Simulation summary

Hf2CN (R-3m) by PBEsol => formation energy -1.50 eV per atom
ScMgAsSe (P4/mmm) by HSE06+D3 => formation energy -1.51 eV per atom
LiIn3Br6 (P21/c) by r2SCAN+rVV10 => formation energy -1.02 eV per atom
Nb2O (P-31m, No. 162) by r2SCAN => formation energy -1.29 eV per atom
CsAg2PS4 (C2/c, No. 15) by r2SCAN+rVV10 => formation energy -0.58 eV per atom
Li3VS4 (I-42m, No. 121) by r2SCAN => formation energy -1.24 eV per atom
TaCuGeSi (P4/nmm, No. 129) by r2SCAN => formation energy -0.27 eV per atom
KLiSiAs2 (I-4m2) by r2SCAN => formation energy -0.52 eV per atom
Tl2Ba2O3 (I213, No. 199) by r2SCAN => formation energy -1.90 eV per atom
HfSe (P-6m2, No. 187) by PBE => formation energy -1.16 eV per atom
Na2PdP2 (Cmcm) by r2SCAN+rVV10 => formation energy -0.52 eV per atom
ThNi3Zn2 (P6/mmm, No. 191) by r2SCAN => formation energy -0.34 eV per atom
Rb2PbF6 (P-3m1) by r2SCAN+rVV10 => formation energy -2.68 eV per atom
Ba3ZrO5 (Amm2, No. 38) by r2SCAN => formation energy -3.23 eV per atom
calcium wolframate (P2/c, No. 13) by r2SCAN => formation energy -2.84 eV per atom; vs lab value: CaWO4 (I41/a): formation enthalpy -387 kcal/mol (298 K)
TlGeSbO6 (P312, No. 149) by r2SCAN => formation energy -1.44 eV per atom
Rb2KSc(BO3)2 (P-3m1) by HSE06 => formation energy -2.50 eV per atom
TiGe2F6 (C2/m, No. 12) by r2SCAN+D4 => formation energy -2.56 eV per atom
full-Heusler Ru2VSi by r2SCAN => formation energy -0.64 eV per atom
distrontium copper trioxide (Immm, No. 71) by rev-vdW-DF2 => formation energy -2.27 eV per atom
Ni2PdO6 (P-31m, No. 162) by r2SCAN+rVV10 => formation energy -0.76 eV per atom
octalithium plumbate (R-3, No. 148) by r2SCAN => formation energy -1.85 eV per atom
SrCaZnBiAs (Pnma, No. 62) by HSE06 => formation energy -0.94 eV per atom
CuC4N3 (Cc, No. 9) by r2SCAN => formation energy 0.42 eV per atom